TASK predicts that Ga on As's site near the interface of Al2O3 on cation-terminated In0.5Ga0.5As(001) (5.0 Å into the In0.5Ga0.5As from interface 1, the upper cation-terminated (001) face of In0.5Ga0.5As against Al2O3, at a site bonded to 2 Ga + 2 In) (remark: one site in one model; shallow levels aren't counted) has a most stable defect charge state with the Fermi energy at the valence-band maximum of In0.5Ga0.5As of 0.00 e and a stable defect charge state at EF = EC of In0.5Ga0.5As of -2 e.